DFT results

binary-encounter-Bethe (BEB) theory on Hartree-Fock orbitals with an ωB97M-V threshold gives gaseous HNSi (name: iminosilylene) a maximum total electron ionization cross section σ_max of 5.96 Å².

binary-encounter-Bethe (BEB) theory on Hartree-Fock orbitals with an ωB97M-V threshold predicts that gaseous Se(OEt)2 (name: diethoxoselenium) (remark: not checked against measurements) has a maximum total electron ionization cross section σ_max of 17.1 Å² and an electron kinetic energy at the ionisation cross-section peak (E_peak) of 78 eV.

binary-encounter-Bethe (BEB) theory on Hartree-Fock orbitals with an ωB97M-V threshold gives gaseous MoHCl2 (name: dichlorohydridomolybdenum) (remark: not checked against measurements; Hartree-Fock's electronic state may differ from DFT's) a maximum total electron ionization cross section σ_max of 11.0 Å² and an electron kinetic energy at the ionisation cross-section peak (E_peak) of 72 eV.

binary-encounter-Bethe (BEB) theory on Hartree-Fock orbitals with an ωB97M-V threshold predicts that gaseous ZnEt(NHtBu) (name: (tert-butylamido)(ethyl)zinc) (remark: not checked against measurements) has a maximum total electron ionization cross section σ_max of 21.4 Å² and an electron kinetic energy at the ionisation cross-section peak (E_peak) of 77 eV.

binary-encounter-Bethe (BEB) theory on Hartree-Fock orbitals with an ωB97M-V threshold predicts that gaseous InH(NH2)2 (name: diamidohydridoindium) (remark: not checked against measurements) has a maximum total electron ionization cross section σ_max of 9.68 Å² and an electron kinetic energy at the ionisation cross-section peak (E_peak) of 79 eV.

binary-encounter-Bethe (BEB) theory on Hartree-Fock orbitals with an ωB97M-V threshold gives gaseous MgBr(NH2) (name: amidobromomagnesium) (remark: not checked against measurements) a maximum total electron ionization cross section σ_max of 9.57 Å² and an electron kinetic energy at the ionisation cross-section peak (E_peak) of 62 eV.

binary-encounter-Bethe (BEB) theory on Hartree-Fock orbitals with an ωB97M-V threshold predicts that gaseous SiFBr2 (name: dibromofluorosilyl radical) (remark: not checked against measurements) has a maximum total electron ionization cross section σ_max of 10.9 Å² and an electron kinetic energy at the ionisation cross-section peak (E_peak) of 68 eV.

binary-encounter-Bethe (BEB) theory on Hartree-Fock orbitals with an ωB97M-V threshold gives gaseous Sn(SH)3 (name: tris(sulfanyl)tin) (remark: not checked against measurements) a maximum total electron ionization cross section σ_max of 15.8 Å² and an electron kinetic energy at the ionisation cross-section peak (E_peak) of 59 eV.